{"compound": "Ba4Ce4O11(O2)", "space_group": "#6", "method": "HSE", "calculated bandgap [eV]": 4.00}
{"compound": "Ba7Hf4O13(O2)2", "space_group": "#14", "method": "HSE", "calculated bandgap [eV]": 4.52}
{"compound": "Mg4CdTe5", "space_group": "I4/m", "system": "(310) surface", "method": "HSE06, as a correction to r2SCAN+rVV10", "ionisation energy calculated with HSE06 [eV]": 4.97, "HSE06 electron affinity [eV]": 4.35}
{"compound": "Li5Rh3In8", "space_group": "#221", "system": "(110)-oriented surface", "method": "r²SCAN", "adsorption energy of intact CO2 (r²SCAN) [eV]": -0.93}
{"compound": "Nb5S8", "space_group": "#12", "method": "r2SCAN+rVV10", "remark": "the magnetic order is undecided", "net spin moment [μB/atom]": 0.03}
{"compound": "HfSn2O4", "space_group": "#135", "method": "r2SCAN+rVV10", "atomic volume [Å³ per atom]": 16.9}
{"compound": "RbTa3Mo6Si18N36", "space_group": "P-6m2", "method": "r²SCAN", "mass per unit volume [g cm⁻³]": 4.42, "formation energy with respect to competing phases [meV/atom]": 12, "E_coh [eV per atom]": 6.06, "DOS at the Fermi level [per eV per atom]": 0.12}
{"compound": "SrPdSi", "space_group": "#198", "system": "(211)-oriented surface", "method": "r²SCAN", "surface energy σ [J/m²]": 1.13}
{"compound": "HgCd3Zn2Te2Se4", "space_group": "#115", "method": "r2SCAN+rVV10", "atomic volume [Å³ per atom]": 28.2}
{"compound": "SnV2Br6", "space_group": "#10", "method": "r²SCAN", "bulk modulus K [GPa]": 16}
{"compound": "CaBi2S4", "space_group": "R-3m", "method": "r2SCAN+rVV10", "mass per unit volume [g cm⁻³]": 5.48, "E_coh [eV per atom]": 3.78}
{"compound": "Ba4Bi2O", "space_group": "#107", "method": "HSE", "calculated direct gap Eg^dir [eV]": 1.11}
{"compound": "TmZrGa4", "space_group": "#119", "system": "(001)-oriented surface", "method": "r²SCAN", "surface energy σ [J/m²]": 0.87}
{"compound": "Au4Hg2Cd3", "space_group": "#139", "system": "(001)-oriented surface", "method": "RPBE", "remark": "relaxed again to a volume 9% larger than its try's", "adsorption energy of atomic oxygen at the GGA-RPBE level [eV]": 2.33, "*OOH adsorption energy ΔE from RPBE [eV]": 4.17, "O adsorption energy minus OOH adsorption energy (RPBE) [eV]": -1.84}
{"compound": "RhGeTe", "space_group": "Pbca", "method": "r²SCAN", "mass per unit volume [g cm⁻³]": 8.45, "formation energy with respect to competing phases [meV/atom]": -51, "E_coh [eV per atom]": 4.38}
{"compound": "Na20Ag4Ge8PoSe27", "space_group": "#1", "method": "HSEsol", "calculated bandgap [eV]": 1.91}
{"compound": "MgBe2Se3", "space_group": "#44", "method": "r2SCAN+rVV10", "bulk modulus K [GPa]": 69}
{"compound": "ordered Hf0.875Ti0.125O2", "space_group": "#2", "method": "G0W0 with the Bethe-Salpeter equation (from r2SCAN)", "calculated optical band gap (G0W0-BSE) [eV]": 3.92, "calculated exciton binding energy Eb accounted for in the optical band gap [eV]": 1.03}
{"compound": "diamond (carbon)", "method": "HSE", "net spin moment [μB/atom]": 0.00}
{"compound": "CsTi3Bi5", "space_group": "P6/mmm", "method": "r2SCAN+rVV10", "mass per unit volume [g cm⁻³]": 8.07, "E_coh [eV per atom]": 3.53, "DOS at the Fermi level [per eV per atom]": 0.514}
{"compound": "Al5GeP4", "space_group": "#82", "system": "(110)-oriented surface", "method": "GGA-PBEsol", "work function [eV]": 4.54}
{"compound": "Sc5O", "space_group": "#15", "method": "r²SCAN", "heat of formation [eV per atom]": -0.98}
{"compound": "xenotime yttrium(III) phosphate", "method": "r²SCAN", "heat of formation [eV per atom]": -3.30}
{"compound": "Li7AgCo8C32O32", "space_group": "#160", "system": "(02-21)-oriented surface, spin polarization neglected", "method": "r²SCAN", "remark": "perhaps lowered by a distortion", "surface energy σ [J/m²]": 0.23}
{"compound": "SrV2O5", "space_group": "#59", "system": "(301)-oriented surface", "method": "r²SCAN", "surface energy σ [J/m²]": 0.99}
{"compound": "Mo3NiPt2", "space_group": "#65", "method": "r²SCAN", "net spin moment [μB/atom]": 0.09}
{"compound": "WPt2", "space_group": "#63", "method": "r²SCAN", "bulk modulus K [GPa]": 314}
{"compound": "CsLaO2", "space_group": "#194", "system": "(0001)-oriented surface", "method": "r2SCAN+rVV10", "depth of the valence band maximum below the vacuum level in semilocal DFT [eV]": 2.17, "electron affinity (semilocal DFT) [eV]": -1.15}
{"compound": "MgZr6N8", "space_group": "Fm-3m", "system": "(100) surface", "method": "r²SCAN", "adsorption energy of intact H2 (r²SCAN) [eV]": -0.22}
{"compound": "Cs2InAsTe", "space_group": "#57", "method": "r2SCAN+rVV10", "weighted surface energy γ̄ (Wulff shape) [J/m²]": 0.28, "fractional area of the dominant set of symmetry-equivalent faces on the Wulff polyhedron [%]": 30, "Wulff shape flatness": 1.19, "equilibrium crystal shape (ECS) elongation": 1.85, "sphericity of the Wulff shape": 0.88, "E_f of a 5 nm nanoparticle [eV per atom]": -0.749}
{"compound": "Zn2Ga2O5", "space_group": "#160", "method": "HSE", "calculated bandgap [eV]": 2.98}
{"compound": "YSc5N6", "space_group": "C2/m", "method": "HSE", "calculated bandgap [eV]": 0.95}